Simulation summary

crystal & symmetry & system & theory & result \\
\hline
Sc4Te4Se(110) slab & C2/m & 11.3 Å film & DFT-r2SCAN & theoretical band gap 0.00 eV \\
TiTa2W8(100) slab & C2/m & 15.6 Å film & DFT-PBEsol & surface energy per unit area 3.70 J m-2 \\
Mg3Y3Au2Ag & P-62m & - & DFT-r2SCAN & formation energy from the elements -0.61 eV/atom \\
Ru3CoNiAl5 & P4mm & - & DFT (LDA) & density of states within about 0.2 eV of the Fermi energy 0.569 states/eV per atom \\